{"formula": "SnCoAg2", "sg": "No. 194", "xc": "PBEsol", "electronic density of states near the Fermi level (within about 0.2 eV) [states/eV per atom]": 0.800, "spin polarization near EF [%]": -11.52, "G_VRH [GPa]": 38.36, "Young's modulus (Voigt–Reuss–Hill average) [GPa]": 104.1, "elastic stiffness c11 [GPa]": 192.7, "elastic stiffness c12 [GPa]": 120.6}
{"formula": "CuRuHf2", "sg": "No. 225", "xc": "MS-PBEl", "electronic density of states near the Fermi level (within about 0.2 eV) [states/eV per atom]": 0.686, "average Fermi velocity [10⁵ m/s]": 3.786}
{"formula": "Ni2TaSi2", "sg": "No. 139", "xc": "LDA", "electronic density of states near the Fermi level (within about 0.2 eV) [states/eV per atom]": 0.490}
{"formula": "Sn3Si2C3", "sg": "No. 42", "case": "at the lattice parameters of Ge3Si2C3", "xc": "vdW-DF2", "electronic density of states near the Fermi level (within about 0.2 eV) [states/eV per atom]": 0.081}
{"formula": "ZrTaS3Te", "sg": "No. 156", "xc": "r2SCAN+D3(BJ)", "electronic density of states near the Fermi level (within about 0.2 eV) [states/eV per atom]": 0.539, "G_VRH [GPa]": 23.60, "Young's modulus (Voigt–Reuss–Hill average) [GPa]": 60.38, "elastic stiffness c11 [GPa]": 153.3, "elastic stiffness c12 [GPa]": 52.08, "elastic stiffness c13 [GPa]": 9.21}
{"formula": "NbVN2", "sg": "Imm2", "case": "-1.2% uniaxial strain along [001]", "xc": "r2SCAN", "electronic density of states near the Fermi level (within about 0.2 eV) [states/eV per atom]": 0.108, "energy relative to the unstrained structure [meV atom⁻¹]": 2.257, "uniaxial stress σ (positive in tension) [GPa]": -6.313}
{"formula": "B2 RuV", "case": "(110) plane strained biaxially by -1.5%", "xc": "TM", "electronic density of states near the Fermi level (within about 0.2 eV) [states/eV per atom]": 1.547, "average Fermi velocity [10⁵ m/s]": 3.051, "energy relative to the unstrained structure [meV atom⁻¹]": 8.249, "half-trace of the in-plane stress tensor (compression negative) [GPa]": -6.776}
{"formula": "Ga2PdRhTi2", "sg": "No. 187", "xc": "TM", "electronic density of states near the Fermi level (within about 0.2 eV) [states/eV per atom]": 0.527}
{"formula": "SnNi3", "sg": "No. 139", "case": "(110) plane strained biaxially by -1%", "xc": "r2SCAN", "electronic density of states near the Fermi level (within about 0.2 eV) [states/eV per atom]": 0.603, "average Fermi velocity [10⁵ m/s]": 4.213, "energy relative to the unstrained structure [meV atom⁻¹]": 2.150, "half-trace of the in-plane stress tensor (compression negative) [GPa]": -2.778}
{"formula": "MoW2V2Ta", "sg": "No. 38", "xc": "r2SCAN+SOC", "electronic density of states near the Fermi level (within about 0.2 eV) [states/eV per atom]": 0.849}
{"formula": "TiMo2Ga", "sg": "P4/mmm", "xc": "r2SCAN", "electronic density of states near the Fermi level (within about 0.2 eV) [states/eV per atom]": 0.488, "polarization-averaged intraband plasma energy [eV]": 5.397, "free-carrier plasma energy in the ab plane [eV]": 5.802, "c-axis Drude plasma frequency [eV]": 4.478, "(ρλ)_avg over directions [10⁻¹⁶ Ω m²]": 10.60, "basal-plane resistivity scaling figure of merit (ρ0λ) [10⁻¹⁶ Ω m²]": 9.901}
{"formula": "VNb5N3", "sg": "Cm", "xc": "optB88-vdW", "electronic density of states near the Fermi level (within about 0.2 eV) [states/eV per atom]": 0.453}